| compound | case | theory | remark | initial-state part of the In 3d5/2 shift (relative to the substrate's own line) [eV] |
|---|---|---|---|---|
| OH-terminated bixbyite In₂O₃(111) with a bridging OH density of 3.4 nm⁻² | surface In atom (bonded to 5 O; 1.5 Å below the adsorbate-free surface's top heavy atom) beside the adsorbed product of the step O-H* + Hf(NEtMe)4 → O-Hf(NEtMe)3* + HNEtMe, adsorbate coverage of 0.56 per nm² | r2SCAN ΔSCF on r2SCAN+rVV10 geometries | its lab check passed, but had no case like this; the product may have lower forms | 0.38 |